DFT results

crystal  symmetry  theory  result
I4Pu  P-1, #2  HSE06  calculated minimum direct band gap 0.35 eV
CsF7Sb2  C2/c, #15  HSE06  calculated minimum direct band gap 5.70 eV; calculated band gap including spin-orbit coupling 5.62 eV; calculated smallest same-k valence-to-conduction gap with SOC 5.67 eV
Li4PdZrO6  C2  r2SCAN  calculated minimum direct band gap 2.30 eV
AsPSnZn  R3m, #160  HSE06  calculated minimum direct band gap 0.59 eV; calculated band gap including spin-orbit coupling 0.55 eV; calculated smallest same-k valence-to-conduction gap with SOC 0.55 eV
O12Sc2Se4Zn  Pc, #7  HSE06  calculated minimum direct band gap 5.69 eV; calculated band gap including spin-orbit coupling 5.65 eV
TlMnH2Cl8  C2/m  HSE06  calculated minimum direct band gap 2.20 eV; calculated band gap including spin-orbit coupling 2.19 eV
B18CSi4Y  C2/m, #12  HSE06  calculated minimum direct band gap 2.16 eV; calculated band gap including spin-orbit coupling 2.11 eV
C24H22Br6N4O2Pt  P-1, #2  HSE06  calculated minimum direct band gap 2.99 eV; calculated band gap including spin-orbit coupling 2.92 eV; calculated smallest same-k valence-to-conduction gap with SOC 2.95 eV
Br8Mg3Tl2  C2/m, #12  r²SCAN+rVV10  calculated minimum direct band gap 4.20 eV; calculated band gap including spin-orbit coupling 3.75 eV
C4H5ClN2O4  P21/c, #14  r²SCAN+rVV10  calculated minimum direct band gap 3.43 eV
GeMgO6W  P-31c, #163  HSE06  calculated minimum direct band gap 3.97 eV; calculated band gap including spin-orbit coupling 3.90 eV; calculated smallest same-k valence-to-conduction gap with SOC 3.95 eV
Br2Cl5K3Mn2  I4/mmm, #139  HSE06  calculated minimum direct band gap 5.44 eV
FrO8P3  P-3, #147  HSE06  calculated minimum direct band gap 7.02 eV; calculated band gap including spin-orbit coupling 6.85 eV; calculated smallest same-k valence-to-conduction gap with SOC 7.01 eV
F7PbYb  P21, #4  r2SCAN  calculated minimum direct band gap 1.15 eV; calculated band gap including spin-orbit coupling 0.83 eV
Cl6IrKNa  P-31c, #163  HSE06  calculated minimum direct band gap 1.41 eV
C2H8AsNO6  P21/c, #14  HSE06  calculated minimum direct band gap 6.35 eV; calculated band gap including spin-orbit coupling 6.31 eV